Within r²SCAN+rVV10, the etch step (*O)SiF3 + HF(g) + NH3(g) → *OH + NH3(g) + SiF4(g) (HF breaking the last Si-O back bond, with NH3 as the proton's relay; once the site has reacted with 1 HF) on OH-covered amorphous SiO₂ (4.1 nm⁻²) (initial bond lengths at one Si site: Si–F 1.56, 1.57, 1.57 Å, Si–O 1.59 Å, cell area 1.45 nm²) (remark: one patch of a glass that a learned potential made; one site of one small amorphous model; the surface is metastable, as it has a lower form) is found to have a zero-point correction to the reaction energy (from the separated reactants to the separated products) of 0.06 eV. The etch step (*Ge)SiCl3 + Cl(g) → *Ge• + SiCl4(g) (Cl• breaking the last Si-Ge back bond, from the Si side) on (111) surface of germanium with one H atop every top-layer Ge atom (1.25 nm² slab cell) was studied in r²SCAN+rVV10 (remark: its electronic state is in doubt; without the halogen atom's spin-orbit coupling), where its zero-point correction to the reaction energy (from the separated reactants to the separated products) equals 0.01 eV. Within r²SCAN+rVV10, the etch step F2(g) → 2 F (together on its neighbour Si), with the surface's Ge-Si and Si-H parted, and Ge-H formed (the first reaction of F2 near the Ge-Si dimer bond of (*Si)2(*SiH)GeH) on Si₀.₅Ge₀.₅(100) (2×1) reconstruction with one H on each atom of the dimers (Ge site with initial d(Ge–H) = 1.54 Å and d(Ge–Si) = 2.40, 2.41, 2.44 Å, 1.22 nm² supercell) (remark: one random arrangement of the alloy; other bonds change too) is found to have a zero-point correction to the reaction energy (from the separated reactants to the product) of 0.06 eV. The etch step (*Si)SiI3 → *SiI + SiI2(g) (SiI2 leaving; once the site has reacted with 2 HI) on (100) silicon with a 2×1 dimer reconstruction and every dimer atom singly H-terminated (A_cell = 1.18 nm²) was studied in r²SCAN+rVV10 (remark: may include the relief of strain in an etched pit), where its zero-point correction to the reaction energy (to the separated products) equals -0.04 eV. The reaction N-H* + N-Ta(NH2)4* → (N)2Ta(NH2)3* + NH3 (condensation; following N-H* + TaCl5 → N-TaCl4* + HCl and then N-TaCl4* + NH3 → N-TaCl3(NH2)* + HCl and then N-TaCl3(NH2)* + NH3 → N-TaCl2(NH2)2* + HCl and then N-TaCl2(NH2)2* + NH3 → N-TaCl(NH2)3* + HCl and then N-TaCl(NH2)3* + NH3 → N-Ta(NH2)4* + HCl; the grafted Ta is bonded to one NH of the surface) on β-phase Si₃N₄(0001) at coverages of 6.0 NH₂ nm⁻² and 6.0 NH nm⁻² (A_cell = 1.50 nm²) was studied in r²SCAN+rVV10 (remark: may be largely strain), where its zero-point correction to the reaction energy (to the separated products) equals -0.03 eV. The reaction O-H* + InCl3 → O-InCl2* + HCl (first ligand exchange) on wurtzite-structure ZnO(0001), hydroxylated, with a bridging OH density of 5.6 nm⁻² (A_cell = 1.08 nm²) was studied in r²SCAN+rVV10 (remark: the polar slab has an unscreened field), where its zero-point correction to the reaction energy (from the separated reactants to the separated products) equals -0.10 eV. Within r²SCAN+rVV10, the reaction Hf-O + HBr → Hf-Br + H-O of one molecule with one Hf-O bond in Hf₂Si₂O₅N₂ with an amorphous structure (reacting bond 2.24 Å, picked for a low product, attacked Hf CN(O) = 6, leaving O CN = 1 Si + 2 Hf, angles to the bond 98°/142°) (remark: a learned potential made the glass; other bonds change too; the molecule splits at another bond first) is found to have a zero-point correction to the reaction energy (from the free gas and the empty glass) of 0.12 eV.